Within PET-OMAD-S (machine-learned potential), MgAl [#227] is found to have a ΔHf of 0.05 eV atom⁻¹.
ε-FeSi [P213] was studied in optB88-vdW, where its lowest optical phonon frequency at Γ (imaginary shown as negative) equals 217.7 cm^-1.
Within r²SCAN, Ir2Sb [#225] is found to have an electronic density of states near the Fermi level (within about 0.2 eV) of 0.313 states/eV per atom and a mean Fermi speed of 10.36 10⁵ m/s.
Within HSE06@PBE, SrAl2HfO6 [#44] is found to have a computed smallest valence-to-conduction band gap at the same k-point of 5.883 eV.